DFT results

According to r2SCAN, InS (Pnnm) (at 300 K) has a 50% thermal conductivity accumulation frequency of 32 1/cm and a 90% thermal conductivity accumulation frequency of 84 1/cm. According to r2SCAN, Cr2GaBiS6 (P21/m) (at T = 600 K) has a 50% thermal conductivity accumulation frequency of 77 1/cm and a 90% thermal conductivity accumulation frequency of 162 1/cm. According to r²SCAN+rVV10, CoYbCsS3 (Cmcm) (at T = 300 K) has a 50% thermal conductivity accumulation frequency of 49 1/cm and a 90% thermal conductivity accumulation frequency of 103 1/cm. At the r2SCAN level, Al2MgGeN4 (I-42m) (at T = 300 K) shows a 50% thermal conductivity accumulation frequency of 125 1/cm and a 90% thermal conductivity accumulation frequency of 319 1/cm. At the r2SCAN level, ReNa5O6 (C2/m) (at T = 300 K) shows a 50% thermal conductivity accumulation frequency of 67 1/cm and a 90% thermal conductivity accumulation frequency of 252 1/cm. At the r2SCAN level, Pd2Y2O7 (Fd-3m) (at T = 300 K) shows a 50% thermal conductivity accumulation frequency of 61 1/cm and a 90% thermal conductivity accumulation frequency of 167 1/cm. According to r²SCAN+U, W3Ca2O8 (Cm) (at T = 300 K) has a 50% thermal conductivity accumulation frequency of 57 1/cm and a 90% thermal conductivity accumulation frequency of 129 1/cm. According to r2SCAN, B-type Sc2O3 (C2/m) (at 600 K) has a 50% thermal conductivity accumulation frequency of 102 1/cm and a 90% thermal conductivity accumulation frequency of 375 1/cm.